crystal	space group	case	method	lowest optical phonon at the zone centre (negative if imaginary) [cm⁻¹]
cubic perovskite KBiO3	-	-	BLYP	-55.51
chalcopyrite ZnSnAs2	I-42d, no. 122	-	PET-MAD-S 1.6 (machine-learned potential)	71.63
lithium indium telluride (LiInTe2)	P3m1, no. 156	(0001) plane strained biaxially by +1.5%	PET-MAD-S 1.6 (machine-learned potential)	35.83
InP2N3	Cm, no. 8	-	PET-OMAD-S (machine-learned potential)	148.0
indium aluminum gallium phosphide (In2Al2GaP5)	C2, no. 5	-	GFN1-xTB (tight binding)	80.00
Hg2SSe	P3m1	-	r²SCAN	19.16
zinc-blende AlP	F-43m	+2.25% shear strain between [110] and [001]	r²SCAN	435.8
niobium molybdenum oxide (NbMo3O8)	C2/m, no. 12	-	GGA-PBEsol	-378.8
GaBP2	R3m, no. 160	(0001) plane strained biaxially by +1.6%	PBE+D3	145.5
intermetallic TiMo3Ru4	Cmmm, no. 65	-	PET-OMat-S (machine-learned potential)	92.12
mercury zinc telluride (HgZnTe2)	R3m, no. 160	-	PET-OMAD-S (machine-learned potential)	24.51
Mn3SeTe2	Imm2	-	SevenNet-0 (machine-learned potential)	35.31
Mg3CdZn2O6	Cm	-	SevenNet-0 (machine-learned potential)	72.33
lead titanium antimonide (PbTiSb2)	R3m, no. 160	-3.6% strain along the [0001] axis, no transverse cell relaxation	GGA-PBE	21.52
gamma-TiCu	-	P = 1.5 GPa	GGA-PBE	175.9
GeSi2	Imm2	+1.6% biaxial strain in the (001) plane, other dimensions held	GGA-PBEsol	100.8